| Formula | Functional | Remark | log10 of the forward rate coefficient in s⁻¹ at 200 °C | log10 of the forward rate coefficient in s⁻¹ at 300 °C | log10 of the forward rate coefficient in s⁻¹ at 400 °C | log10 k_b (s⁻¹ per site, unit coverages) at 300 °C |
|---|---|---|---|---|---|---|
| elementary step CH3CH(CH2)CH3* + * → CH3C(CH2)CH3* + H* on Al3Ta(110) with Al termination | harmonic transition-state theory on r2SCAN+rVV10//rev-vdW-DF2 | the same calculation in rev-vdW-DF2 missed its lab check on barriers | 3.7 | 5.4 | 6.6 | 9.9 |